crystal	case	functional	remark	migration barrier of the pair of substitutional Ti and a vacancy on Cu sites (along [-101]) [eV]	migration barrier of the pair of substitutional Ti and a vacancy on Cu sites (along [1-21]) [eV]
Ti diffusion along the coincidence interface of Cu(111) with Ti-terminated TiN(111)	matched at 4:3 surface cells, rotated by 30°, TiN strained by -2.4% and -2.4%	RPBE	the same calculation in r2SCAN missed its lab check; an idealized interface; may depend on the cell's width	0.59	0.59